Computed values

Zr(Si) in beta-Si3N4 in P63/m, hexagonal (neutral, 1e20 defects/cm³, averaged over directions) was studied in PBEsol (partly with r²SCAN force constants) + T-matrix and Boltzmann transport (remark: the same calculation in r2SCAN missed its lab check; may not be converged in the phonon mesh; this method makes the pure crystal's conductivity far too high), where its excess thermal resistivity at 300 K equals 11 m K/kW.